Simulation summary

ZrO2, Sn migration by the interstitial mechanism, monoclinic, charge +4 by RPA+ on HSE06's orbitals (remark: this method missed its lab check) -> migration barrier (along [1 0 1]) 2.35 eV
CaCdSn<sub>2</sub>Se<sub>4</sub> (space group P2/m), Li<sub>Ca</sub> by r2SCAN+rVV10 with HSE06 band edges -> transition level above valence band (0/-1) 0.00 eV, transition level below conduction band (0/-1) 0.27 eV